Computed values

Q: What does r2SCAN+rVV10//rev-vdW-DF2 give for c-[CH(SiH3)CHCHCHCH] adsorbed on Mo3Si(110) with Si termination (remark: the same calculation in rev-vdW-DF2 missed its lab check)?
A: The energy of adsorption (negative = exothermic) is -2.16 eV and the formation energy taking SiH4(g), CH4(g) and H2(g) as reference states is 4.60 eV.

Task: estimate the LAK result for interstitial O in a stack of amorphous ZrO2 sandwiched between TiN(001) electrodes (2.0 angstrom from the electrode's outer atomic plane at interface no. 2, 8.6×10¹³ per square centimetre) (remark: one site in one model; the defect moves or rebonds away from this site; includes a wider rearrangement of the stack; not checked against measurements).
Answer: E^f at E_F of the metal electrode, vs. O2 molecules -4.99 eV

Task: estimate the ωB97M-V//ωB97X-D3(BJ) result for gaseous Ru(PH3) (name: (phosphine)ruthenium) (remark: a species has a lower, rearranged form; a ground state's spin is unsure; spin-contaminated).
Answer: anion energy change on optimisation from the neutral molecule's geometry -0.03 eV

Task: estimate the LAK on r2SCAN geometries result for an In atom (bonded to 5 O; 2.20 Å from the defect) at an O vacancy (charge +2; the missing O was bonded to 2 In and 2 Zn; nearest metals Zn at 2.0 Å, In at 2.2 Å, In at 2.5 Å, Zn at 2.6 Å and Ga at 3.1 Å) in non-crystalline InGaZnO4 (remark: such values missed their lab check, which had only other elements; a learned potential made the glass; includes a lasting rearrangement of the glass).
Answer: ¹¹⁵In nuclear quadrupole coupling constant (C_Q) 267 MHz

Q: What does LAK + Boltzmann transport with a constant mean free path give for LaRu3Si2 (#191) (r2SCAN-relaxed structure) (remark: the same calculation in r2SCAN missed its lab check; the mean Hall coefficient's sign depends on the scattering that is assumed; so anisotropic that a polycrystal's value can lie far from the mean)?
A: The weak-field ordinary Hall coefficient at 295 K with the magnetic field along the a axis is 2.36 ×10⁻¹⁰ m³/C, the normal Hall coefficient at 295 K in a weak magnetic field parallel to c (negative for n-type conduction) is -19.2 ×10⁻¹⁰ m³/C and the ordinary Hall coefficient R_0 in the weak-field limit at 295 K, averaged over directions (negative for electron-like carriers) is -4.84 ×10⁻¹⁰ m³/C.

Task: estimate the PBEsol ΔSCF on r2SCAN+rVV10 geometries result for a surface Ru atom (bonded to 9 Ru, and to O and C of the adsorbate; 1.2 Å below the adsorbate-free surface's top heavy atom; one of 2 alike) beside reacted Cr(CO)6 (split into C5CrO5 (on Ru) and CO (on Ru)) on Ru(0001)-p(2×2)-O (θ = 1/4, hcp sites) (adsorbate coverage of 0.99 per nm²) (remark: its lab check passed, but had no case like this; other products may be lower).
Answer: Ru 3d5/2 binding energy (referenced to the Fermi level, calibrated to one measured line) 279.85 eV and ruthenium 3d5/2 core-electron binding energy shift (ΔCEBE) from the same level in the substrate -0.15 eV

Q: What does rev-vdW-DF2//r2SCAN+rVV10 give for adsorbed TiCl4 on the clean p(2×2)-reconstructed Si0.5Ge0.5(100) surface with buckled dimers (adsorbed without dissociation, 0.82/nm²) (remark: the same calculation in r2SCAN+rVV10 missed its lab check; partly dissociated, with a bond stretched by over 18%; one random arrangement of the alloy; at best metastable, as a reacted form is lower in r2SCAN+rVV10)?
A: The adsorption energy, defined as E(adsorbate/surface) − E(surface) − E(free adsorbate) is -0.95 eV.

Task: estimate the HSE06 on r2SCAN geometries result for an O atom (bonded to 4 In; 3.45 Å from the defect) at an O vacancy (charge 0; the missing O was bonded to 2 In and 2 Ga; nearest metals Ga at 1.8 Å, In at 1.9 Å, Ga at 2.2 Å, In at 2.7 Å and Ga at 3.3 Å) in amorphous indium-gallium oxide (3:1 In:Ga) (remark: such values missed their lab check; a learned potential made the glass; it may ionize in a larger cell).
Answer: ¹⁷O quadrupole coupling constant (C_Q) -1.92 MHz

Task: estimate the DD-PBE0 on HSE06 geometries result for P incorporated on the Si sublattice neighboring H at an interstitial site in β-N4Si3 (charge +1, spin 1/2, about C1 symmetry, nucleus: P with 4 N at 1.65 to 1.66 Å, part of the defect, 3.11 Å from the atom with the most spin) (remark: this charge is never the stable one; the isotropic part lacks core polarization).
Answer: isotropic ³¹P hyperfine coupling constant 1.84 MHz and axial hyperfine parameter b of phosphorus-31 (with A∥ = a + 2b) 1.56 MHz

Task: estimate the rev-vdW-DF2 result for Si_S in free-standing monolayer 1T-SnS2 (remark: the same atoms are lower as another defect; such values missed their lab check).
Answer: (2+/1+) double donor level above the valence band 0.35 eV, (2+/1+) double donor level below the conduction band 1.14 eV and ε(+2/+1) vs. vacuum -6.60 eV

Task: estimate the transition-state theory on ωB97M-V//r2SCAN+rVV10 result for the reaction [C5H7O2]* + Ru(EtCp)2 → EtCp* + [C5H7O2]Ru(EtCp)* (Ru(EtCp)2 = bis(ethylcyclopentadienyl)ruthenium) at a full inhibitor layer of acetylacetone (enol) (bound by Hacac + OH* → C5H7O2* + H2O; 3.1 per nm²) on amorphous Ta2O5 with 4.7 OH per nm² (1.27 nm² cell, gas at 10 Pa) (remark: not checked against measurements; a higher saddle may lie on the way; crowded by its periodic images; from a constrained structure, not a true saddle; one patch of a glass that a learned potential made; the constraint may raise the top; the slab has a lower form; with estimated vibrations).
Answer: common logarithm of the forward reaction rate coefficient (per second, from the adsorbed state) at 250 °C -32.8

Q: What does r2SCAN give for the 96 O atoms in amorphous InGaZnO_x (In/Ga/Zn molar ratio 4/2/3) (quenched sample no. 4, free of defects) (remark: not checked against measurements; a learned potential made the glass)?
A: The average initial-state O 1s binding energy shift of the 4 atoms bonded to 3 In and 1 Ga, relative to the average over all O atoms is 0.21 eV, the average initial-state O 1s binding energy shift of the 11 atoms bonded to 3 In and 1 Zn, relative to the average over all O atoms is -0.09 eV, the mean O 1s core-level binding-energy shift in the initial-state approximation for the 4 sites bonded to 4 In, with respect to the mean of all O sites is 0.22 eV, the average initial-state O 1s binding energy shift of the 5 atoms bonded to 1 In and 2 Ga, relative to the average over all O atoms is 0.22 eV, the initial-state O 1s core-level shift (CLS) averaged over the 10 sites bonded to 1 In, 1 Ga and 1 Zn and referenced to the mean binding energy of all O sites is -0.18 eV and the initial-state O 1s core-level shift (CLS) averaged over the 5 sites bonded to 1 In, 1 Ga and 2 Zn and referenced to the mean binding energy of all O sites is 0.57 eV.